First-principles data

PBE gives Ag4BrCl3 (Pm-3m) a highest zone-center phonon frequency of the computed cell of 151.4 cm^-1 and an alloy formation enthalpy from the Fm-3m parent compounds AgBr and AgCl of 3.434 meV/atom.
PBE predicts that the (110) surface of magnesia (F-43m) (d_slab = 11.2 Å) has a valence band maximum below the vacuum level of 5.49 eV. In experiments on MgO (Fm-3m), the ionisation energy is 9.1 eV (UPS).
PBEsol predicts that the (100) surface of Mg2CdO3 (C2/m) (d_slab = 6.6 Å) has a surface formation energy of 0.68 J m⁻².
PBEsol predicts that the (10-10) surface of MnNbP2 (P-3m1) (d_slab = 5.6 Å) has a density of electronic states g(E) within roughly 0.2 eV on either side of the Fermi level of 0.759 states/eV per atom, a spin polarisation in the vicinity of the Fermi level of -26.43 % and a largest single-site spin moment (m_max) of 2.615 μ_B.
PBE+D3(BJ) gives NaLi3Cl4 (Pm-3m) a volume of 17.6 Å3/atom.
PBE gives the (010) surface of IrNiSi2 (Pmn21) (d_slab = 10.5 Å) a density of electronic states g(E) within roughly 0.2 eV on either side of the Fermi level of 0.594 states/eV per atom.
rSCAN gives a zinc-on-gallium substitution in 2H-gallium(III) arsenide (1 of 24 replaced) (remark: doubtful: it includes the strain energy of another functional's geometry) a ΔE_sub of 0.69 eV.
PBE gives the (110) surface of zinc-blende SiGe (film thickness: 7.9 Å, termination: H) a computed minimum direct band gap of 1.268 eV.
r2SCAN predicts that the (010) surface of CoNiCu (Imm2) (3.6 Å film) has a net spin moment of 0.91 μB per atom.
optB88-vdW gives GST-225 (Cm) a computed band gap Eg of 0.00 eV. In experiments on Ge2Sb2Te5 (amorphous), the optical gap is 0.7 eV (optical absorption).
GFN1-xTB (tight binding) gives a neutral lattice vacancy in silicon-II (32-site supercell) a density of electronic states g(E) within roughly 0.4 eV on either side of the Fermi level of 0.510 states/eV per atom.
r2SCAN+D3(BJ)-ATM predicts that Al3As2P (Cmc21) has an enthalpy of formation of -0.64 eV atom⁻¹.
PBEsol predicts that Sb substituting for Ge in Co3PdGeSi3 (R3) (1 in 4) has a density of electronic states g(E) within roughly 0.4 eV on either side of the Fermi level of 0.406 states/eV per atom.
r2SCAN predicts that a phosphorus-on-sulfur substitution (next to 2 Cd and 2 Zn) in Cd2ZnS3 (Imm2) (1 of 15 replaced) has a unit cell dimension a of 4.029 Å, a unit-cell edge length b of 11.98 Å, a c-axis lattice parameter of 5.800 Å, an average nearest-neighbor distance at the 4-coordinate dopant site of 2.459 Å and a relative change in volume per atom of 0.235 %.
PBEsol predicts that MgScGaO4 (R3m) has an electron effective mass m* of 0.41 m₀.
SevenNet-0 (machine-learned potential) predicts that the (001) surface of marcasite iron ditelluride (d_slab = 5.8 Å) has a surface formation energy of 0.79 J m⁻².